[r2SCAN on r2SCAN+rVV10 geometries] clean, distorted cubic TaN(100) surface, surface Ta atom (bonded to H and 5 N; 0.5 Å below the adsorbate-free surface's top heavy atom) beside reacted HCl (split into Cl (on Ta) and H (on Ta)), 0.65 nm⁻² coverage (remark: the thin slab distorts; the surface is metastable, as it has a lower form; other products may be lower): Ta Bader charge (ground state) = 1.97 e, final-state partial charge on Ta from Bader analysis, including the charge of the core hole = 1.43 e
[r2SCAN on r2SCAN+rVV10 geometries] bare Ta(110), surface Ta atom (bonded to 10 Ta, and to C of the adsorbate; 0.1 Å above the adsorbate-free surface's top heavy atom) beside reacted acetic acid (split into C2H3O (on Ta) and OH (on Ta)), coverage 0.81 per nm² (remark: other products may be lower): Ta Bader charge (ground state) = 0.24 e, final-state partial charge on Ta from Bader analysis, including the charge of the core hole = -0.45 e